With MS2, we obtain for CoRh2MgC in P4/mmm, tetragonal a net magnetic moment of 0.22 μB per atom.
With r²SCAN+SOC, we obtain for Sr2FeTaO6 in P4/mmm (remark: doubtful: the k-mesh, or the interpolation on it, may be too coarse) a net magnetic moment of 0.47 μB per atom.
Calculations on Ag2Mn3 in I4/mmm, tetragonal with optB86b-vdW (remark: doubtful) yield a net magnetic moment of 0.96 μB per atom.
With DFT (r2SCAN), we obtain for double perovskite RuLa2LiO6 (uniaxial [100] strain of +2%) a net magnetic moment of 0.30 μB per atom.
With PBEsol+SOC, we obtain for Ni7Ti in P-6m2, hexagonal a net magnetic moment of 0.14 μB per atom.
Calculations on In2Ni2Co2CdMg in P-4m2, tetragonal (pressurized to 6 GPa) with hybrid DFT (HSE06) yield a net magnetic moment of 0.42 μB per atom.
With r²SCANh, we obtain for CuMn2InS4 in I-42m a net magnetic moment of 0.00 μB per atom.
Calculations on OsBaF6 in R-3m, rhombohedral (pressurized to 5 GPa) with DFT (r2SCAN) yield a net magnetic moment of 0.25 μB per atom.
With DFT (r2SCAN), we obtain for VMgBr6 in R-3, rhombohedral (biaxially strained by +3% in the (0001) plane, cell otherwise fixed) a net magnetic moment of 0.12 μB per atom.
Calculations on VSb3S8 in R-3m, rhombohedral (in the unit cell of VSb3Se8) with HSE06+D3(BJ) yield a net magnetic moment of 0.17 μB per atom.
With DFT (PBEsol), we obtain for CsCrSb2S7 in C2 (spins parallel) a net magnetic moment of 0.27 μB per atom.
Calculations on CrPd8 in I4/mmm (spins ferromagnetic) with DFT (PBEsol) yield a net magnetic moment of 0.24 μB per atom.
Calculations on FeIr4 in C2/m, monoclinic (pressurized to 8 GPa) with BEEF-vdW yield a net magnetic moment of 0.00 μB per atom.
With rMS-RPBEl, we obtain for Pt6HfCr in P4/mmm, tetragonal a net magnetic moment of 0.39 μB per atom.
With DFT (PBEsol), we obtain for MoCrO6 in P4/mmm, tetragonal (in the unit cell of WMoO6) a net magnetic moment of 0.04 μB per atom.
With PBEsol+SOC, we obtain for Cu2MnCl4 in I-4 a net magnetic moment of 0.71 μB per atom.
Calculations on AlNi6Ga in P4/mmm with hybrid DFT (HSE06) yield a net magnetic moment of 0.30 μB per atom.
Calculations on Al2Co3Fe in P4/mmm, tetragonal (uniaxial [001] strain of +0.5%) with PBEsol+SOC yield a net magnetic moment of 0.85 μB per atom.
With DFT (PBEsol), we obtain for CuMnSi in Cm, monoclinic (remark: doubtful) a net magnetic moment of 0.55 μB per atom.
Calculations on Ir4CrV3Zr8 in Pm-3m, cubic with DFT (PBEsol) yield a net magnetic moment of 0.35 μB per atom.
With DFT-LDA, we obtain for FeBe5 in F-43m, cubic (in the ferromagnetic phase) a net magnetic moment of 0.22 μB per atom.
Calculations on Hf3FeCo2 in P-3m1 with DFT (r2SCAN) yield a net magnetic moment of 0.35 μB per atom.
With vdW-DF2, we obtain for Al7Ni2Co3Pt2 in P2/m, monoclinic (+3% shear deformation between [010] and [100]) a net magnetic moment of 0.17 μB per atom.
Calculations on AlMnSc2O6 in R3, rhombohedral with DFT (PBEsol) yield a net magnetic moment of 0.40 μB per atom.
With DFT (PBEsol), we obtain for Sc2FeVO6 in R3 (-2.4% biaxial strain in the (0001) plane, other dimensions held) (remark: doubtful) a net magnetic moment of 0.30 μB per atom.
Calculations on CrS in P63/mmc with hybrid DFT (HSE06) (remark: not the ground state) yield a net magnetic moment of 2.00 μB per atom.
Calculations on K3ErV2O8 in P-3m1 with DFT (PBEsol) yield a net magnetic moment of 0.21 μB per atom.
Calculations on Tl2MnSnTe4 in I-42m (+1% biaxial strain in the (001) plane) with DFT (PBEsol) yield a net magnetic moment of 0.00 μB per atom.
With N12, we obtain for MoMn2N in P-6m2, hexagonal a net magnetic moment of 0.12 μB per atom.
With mTASK, we obtain for Ce2PdIn8 in P4/mmm a net magnetic moment of 0.19 μB per atom.
With hybrid DFT (HSE06), we obtain for Pt10NiPd in Cm a net magnetic moment of 0.49 μB per atom.
Calculations on gupeiite (triiron silicide) (+2.4% [001] uniaxial strain, lateral dimensions fixed) with DFT (r2SCAN) yield a net magnetic moment of 1.75 μB per atom. In experiments on unstrained Fe3Si (D0_3, Fm-3m), the saturation moment per atom is 1.27 μB (6.5 K, bulk, prepared at 800 C).